DFT results

Au₂Cu₂Sn (100) surface in P4/mbm, no. 127, 6.9 Å thick film by HSE (remark: doubtful: it includes the strain energy of another functional's geometry) -> surface formation energy 0.79 J m-2
Y₅SiSe₅ (100) surface in C2/m, no. 12, 12.1 Å thick film by HSE (remark: doubtful: it includes the strain energy of another functional's geometry) -> surface formation energy 1.22 J m-2
MAX-phase Ta₂GaC, Y_{Ta}, sublattice concentration 1/16 by r²SCAN+SOC -> energy of substitution 0.26 eV
YMnC2 in P63/mmc by GGA-PBEsol -> a 3.358 Å, c lattice constant 9.391 Å
Pb₃Se₂Te (112̄0) surface in P3̄m1, no. 164, 8.8 Å thick film by HSE -> calculated minimum direct energy gap 1.691 eV
RbMgAgTe2, (100) film, about 9 Å thick by LDA+SOC -> calculated energy band gap 1.26 eV
SnGe2SeTe2 in Cm, (010) surface, 6.3 Å film by HSE -> calculated energy band gap 0.60 eV
La₂PTe in R3̄m, no. 166, Se_{Te}, sublattice concentration 1/7 by HSE12 -> DOS within ~0.4 eV of E_F 0.322 states/eV per atom
LiAuH₂ (101̄0) surface in R3̄m, no. 166, 9.1 Å thick film by r²SCAN -> surface formation energy 0.57 J m-2
Nb₄FeP in P4/mcc, no. 124, Mo_{Nb}, sublattice concentration 1/16 by r²SCAN+SOC (remark: doubtful: it includes the strain energy of another functional's geometry) -> energy of substitution 0.38 eV
InAl₇P₄As₄ in Pm, no. 6 by DD-RSH-CAM -> calculated widest band gap in the vicinity of the Fermi level 2.513 eV, calculated E_LUMO − E_HOMO 2.513 eV
L21 ZrPd₂In (110) surface, 6.9 Å thick film by DFT-LDA (remark: doubtful: it includes the strain energy of another functional's geometry) -> surface formation energy 1.74 J m-2
WMoC (100) surface in Pca2₁, no. 29, 9.0 Å thick film by PET-MAD-S 1.6 (machine-learned potential) -> surface formation energy 3.30 J m-2
Ag2ZnF5 in Cmcm by GGA-PBEsol -> ΔE_f -1.44 eV atom⁻¹
KBH₄ (potassium tetrahydridoborate) in P4₂/nmc, no. 137, Sn_{B}, sublattice concentration 1/8 by GGA-PBEsol -> total magnetization of the cell 1 μB, maximum site-projected spin moment 0.035 μB
Al₄As₃Sb in I2₁2₁2₁, no. 24, Sn_{Sb}, sublattice concentration 1/4 by HSE (remark: doubtful) -> total magnetization of the cell 1 μB
Sr2AlNbO6 in Fm-3m, Zn substituting for Al, 1 in 4 by HSE -> calculated widest band gap in the vicinity of the Fermi level 3.770 eV, calculated E_LUMO − E_HOMO 0.000 eV, maximum site-projected spin moment 0.149 μB
PtCuAl₆ in Pmmm, no. 47, neutral Vac_{Al} (site 2 of 3), 32-atom supercell, referenced to the pure elements by GGA-PBEsol -> formation energy 1.22 eV
InSbF₆ in C2/m, no. 12, Pb_{In}, sublattice concentration 1/4 by HSE -> calculated widest band gap in the vicinity of the Fermi level 3.508 eV, calculated E_LUMO − E_HOMO 0.000 eV
Ca₂CdBi₂ (100) surface in Cmc2₁, no. 36, 9.5 Å thick film by HSE -> mean NN distance 3.008 Å, slab thickness between the outermost nuclei 7.825 Å, minimum nearest-neighbour distance 2.872 Å
Sr2ZrTiO6 in I4/m, (100) surface, 5.6 Å film by MACE-MPA-0 (machine-learned potential) -> surface formation energy 0.76 J m-2
Pd₆SnTe₂ in P6̄2m, no. 189, I_{Te}, sublattice concentration 1/6 by GGA-PBEsol -> ⟨d⟩ from the doped site to its 11 NNs 3.168 Å, change in cell volume per atom 4.490 %
Sb₄Te₃ in R3̄m, no. 166 by HSE12s (remark: doubtful: the k-points may have missed a band edge, or a crossing of bands) -> calculated E_LUMO − E_HOMO 0.044 eV
YZrP₂ (101̄0) surface in R3̄m, no. 166, 8.8 Å thick film by r²SCAN+D3(BJ) -> DOS within ~0.2 eV of E_F 0.457 states/eV per atom
Ag₃MnP₂O₈ in P1̄, no. 2, neutral Vac_{O} (site 4 of 4), 42-site supercell by GGA-PBEsol -> total magnetization of the cell 12 μB, maximum site-projected spin moment 3.383 μB
BaCrS₂ (100) surface in P4/nmm, no. 129, 9.1 Å thick film by HSE (remark: doubtful) -> calculated energy band gap 0.71 eV
Ga₂B₃P₅ in Imm2, no. 44, Si_{P} (next to 1 B), sublattice concentration 1/15 by GGA-PBEsol (remark: doubtful) -> total magnetization of the cell 0.163 μB, maximum site-projected spin moment 0.018 μB
MgAg2GeSe4 in C2 by GGA-PBEsol -> directionally averaged hole effective mass (harmonic mean) 0.187 m₀, optical transition energy (median) 3.714 eV
TaMo₃W₄B₄ in Amm2, no. 38 by HSE12s+SOC -> DOS within ~0.4 eV of E_F 0.402 states/eV per atom
Ba₂NiBiO₆ in Fm3̄m, no. 225, Mn_{Ni}, sublattice concentration 1/4 by HSE (remark: doubtful: it includes the strain energy of another functional's geometry) -> energy of substitution -4.21 eV
Sc₃HfAl₈ in Cm, no. 8, neutral Hf_{Al} (site 2 of 4), 36-atom supercell, referenced to the pure elements by MS-PBEl (remark: doubtful: it includes the strain energy of another functional's geometry) -> formation energy 1.80 eV
LaHf2Ir2 in I4/mmm by GGA-PBEsol -> DOS within ~0.2 eV of E_F 0.829 states/eV per atom, polycrystalline shear modulus in the Voigt-Reuss-Hill approximation 34.35 GPa, isotropic Young's modulus in the Voigt–Reuss–Hill (VRH) scheme 95.35 GPa, c11 193.2 GPa, c12 118.1 GPa, c13 114.8 GPa